Compound  System  Theory  Remark  Quadrupole coupling C_Q of ¹⁷O [MHz]
amorphous InGaZnO4 of low density (4.75 g/cm³)  O atom (bonded to 2 In and 1 Ga; to 3 In and 1 Ga without the defect; 2.97 Å from the defect) at interstitial H (charge -1; as a hydroxyl; nearest metals Ga at 2.4 Å, Zn at 2.5 Å, In at 2.5 Å, Zn at 3.0 Å and In at 3.0 Å)  HSE06 on r²SCAN geometries  such values missed their lab check; a learned potential made the glass; it may ionize in a larger cell; metals trap two of the electrons, and in HSE06 such forms are almost never as stable as charge +1; the sign means little, as η is near 1  5.32